Simulation summary

Compound; Space group; Method; Result
cubic PdS2; -; DFT-r2SCAN; "Bader partial charge averaged over Pd sites 0.41 e; Bader partial charge averaged over S sites -0.20 e"
Tl2Ta2HP7O24; P21/m; DFT-r2SCAN; VB1–VB2 splitting 0.00 eV
In2Zn2ScLa; P3m1; DFT-r2SCAN; formation energy from the elements -0.5 eV per atom
C8H16N2O6S; C2/c; r²SCAN+rVV10; "abs(CQ) for S 26.3 MHz; position of the highest-frequency peak in the sulfur NQR spectrum 13.7 MHz"